Calculated properties

[r2SCAN meta-GGA] Zn3TeS2 (Cc), (101)-oriented surface, terminated by Zn over ZnTeS2, from the bulk band edges: electron affinity = 3.74 eV
[HSE06 hybrid DFT] La3BO3N2 (Pnma), (001)-oriented surface, terminated by La over O, from the bulk band edges: electron affinity = 1.20 eV
[r2SCAN meta-GGA] Ta2Cr2C3 (C2/m): formation enthalpy = -0.40 eV/atom
[r²SCAN+rVV10 with HSE06 band edges] Sr2MgBiSb (Cmc21), magnesium vacancy defect (Vac_{Mg}), under the most favorable growth conditions for the defect (remark: further charges may be stable): formation energy E_f of the defect with charge -1 for a Fermi level at the top of the valence band = 2.02 eV, formation energy E_f of the defect with charge -2 for a Fermi level at the top of the valence band = 2.18 eV
[r²SCAN+rVV10] C2H6O6P2Pu (P21/c), (100)-oriented surface, terminated by H over 2 H: cleavage energy per unit area = 13.8 meV Å⁻², direction-averaged surface stress (tensile positive) = 0.0 N/m
[r²SCAN+rVV10] Mg(NH3)(H5BN)2 (P21/c), (110) surface, ending in half a plane of H over half a plane of H, HB, 2 H (out of H2B), half a plane of N2H4, half a plane of H, half a plane of N2H4, B (out of H2B), half a plane of H, 2 H, 2 H, MgN2, half a plane of H and MgH2, from the bulk band edges: ionization energy = 6.78 eV
[r2SCAN meta-GGA] LuB2C2 (P4/mbm), (001)-oriented surface, terminated by half a plane of Lu over B2C2: outward relaxation of surface Lu atoms relative to the slab center = -0.11 Å
[HSE06 hybrid DFT] InV0.5P0.5O4 (Cmcm), disordered solid solution: calculated electronic band gap E_g with SOC included = 4.63 eV
[r²SCAN+rVV10] In3AlSb4 (I-42m), self-localized electron (remark: no self-trapped carrier was found): trapping energy E_trap = 0.00 eV
[r2SCAN meta-GGA] NiPd3Si4 (P21/m), isolated P solute atom (remark: it replaces Si; with a chemical potential of 0.0 eV for the replaced atom): impurity solution energy relative to its pure element = 0.31 eV
[DD-RSH-CAM] tetragonal Sr2MgMoO6, antisite magnesium on the strontium sublattice (Mg_{Sr}): (+3/+2) triple donor level above the valence band = 1.61 eV, (+3/+2) triple donor level below the conduction band = 3.03 eV, (+2/0) transition level above the valence band = 2.06 eV, (+2/0) transition level below the conduction band = 2.58 eV
[r²SCAN+rVV10 with HSE06 band edges] MgCd3Te4 (I-42m), lithium substituting for magnesium (Li_{Mg}), under the most favorable growth conditions for the defect: formation energy E_f of the defect with charge +1 for a Fermi level at the top of the valence band = 1.09 eV, formation energy E_f of the defect with charge 0 for a Fermi level at the top of the valence band = 1.12 eV, formation energy E_f of the defect with charge -1 for a Fermi level at the top of the valence band = 1.22 eV
[r²SCAN+rVV10] wurtzite InBi, (0001)-oriented surface, terminated by In over Bi: electron work function = 4.41 eV
[r2SCAN meta-GGA] Nb5SeTe3 (I4/m), disordered solid solution: volume = 21.5 Å3/atom
[r2SCAN meta-GGA] WO3 (R-3c), (11-20) surface, ending in half a plane of W over O: energy of filled surface states above the top of the valence band = 0.19 eV, direction-averaged surface stress (tensile positive) = 0.2 N/m
[r²SCAN+rVV10 with HSE06 band edges] MgCd2ZnSe4 (I-4), hydrogen interstitial (H_{i}), under the most favorable growth conditions for the defect: E_form (E_F at midgap) = 1.63 eV